DFT results

crystal; system; functional; remark; result
hydroxylated hexagonal La2O3(0001), with 10.0 OH per nm²; "reaction O-Zr(C5H5)(NMe2)2* + H2O → O-Zr(C5H5)(NMe2)(OH)* + HNMe2 (co-reactant's ligand exchange; following O-H* + ZrCp(NMe2)3 → O-Zr(C5H5)(NMe2)2* + HNMe2; the grafted Zr is bonded to one O and one OH of the surface), 1.20 nm² cell"; r2SCAN+rVV10; -; "H-N distance at the transition state (a bond that the reaction forms) 1.36 Å; Zr-O distance at the transition state (a bond that the reaction forms) 3.06 Å; O-H distance at the transition state (a bond that the reaction breaks) 1.18 Å; Zr-N distance at the transition state (a bond that the reaction breaks) 2.33 Å; lower bound on the transition state's imaginary frequency 702 cm-1"
θ-TaN(0001) with 1 ML NH on the bulk-continuation N sites; reaction N-H* + Hf(NMe2)4 → N-Hf(NMe2)3* + HNMe2 (first ligand exchange), 0.89 nm² slab cell; r2SCAN+rVV10; "crowded by its periodic images; its electronic state is in doubt"; "H-N distance at the transition state (a bond that the reaction forms) 1.38 Å; Hf-N distance at the transition state (a bond that the reaction forms) 3.50 Å; N-H distance at the transition state (a bond that the reaction breaks) 1.18 Å; Hf-N distance at the transition state (a bond that the reaction breaks) 2.30 Å; lower bound on the transition state's imaginary frequency 491 cm-1"